Calculated properties

We ran DFT (r2SCAN) on Hg3SSe2 in #15 (remark: without LO-TO splitting) and found that its highest zone-center phonon frequency is 332 cm-1.

When KHSe in #40 is calculated with DFT (PBEsol) (remark: without LO-TO splitting), the highest zone-center phonon frequency is 2301 cm-1.

We ran DFT (PBEsol) on Zr3GeO8 in #121 (biaxial ε∥ = +1%, (110) plane) (remark: without LO-TO splitting) and found that its highest zone-center phonon frequency is 732 cm-1.

We ran DFT (r2SCAN) on scheelite hafnium germanate (under uniaxial strain of +2.4% in the [100] direction, other dimensions fixed) (remark: without LO-TO splitting) and found that its highest zone-center phonon frequency is 774 cm-1.

When Ba4RhAsBrCl in #10 (under uniaxial strain of +2% in the [010] direction, other dimensions fixed) is calculated with DFT (r2SCAN) (remark: without LO-TO splitting), the highest zone-center phonon frequency is 148 cm-1.

We ran DFT-LDA on C54 titanium digermanide (+1% (001) biaxial strain, out-of-plane dimension fixed) (remark: without LO-TO splitting) and found that its highest zone-center phonon frequency is 316 cm-1.

When TaW3Mo4 in #47 is calculated with EAM (force field) (remark: without LO-TO splitting), the highest zone-center phonon frequency is 263 cm-1.

We ran r2SCAN+D3(BJ) on CuAgAl2C2O2Cl8 in P1 (-0.75% uniaxial strain along [010]) (remark: without LO-TO splitting) and found that its highest zone-center phonon frequency is 2200 cm-1.

When Mn2GeS4 in #121 (in the unit cell of Mn2GeSe4) is calculated with DFT (PBEsol) (remark: without LO-TO splitting), the highest zone-center phonon frequency is 336 cm-1.

When CuF3 in R-3c is calculated with PET-OMAD-S+D3(BJ) (machine-learned potential) (remark: without LO-TO splitting), the highest zone-center phonon frequency is 565 cm-1.

We ran PET-MAD-S 1.6 (machine-learned potential) on TaNbInC in #187 (remark: without LO-TO splitting) and found that its highest zone-center phonon frequency is 600 cm-1.

We ran hybrid DFT (HSE06) on CsYRuH6 in F-43m (remark: without LO-TO splitting) and found that its highest zone-center phonon frequency is 1751 cm-1.